First-principles data

orthorhombic MoTi in Amm2 was studied in hybrid DFT (HSE06), where its calculated band gap equals 0.00 eV.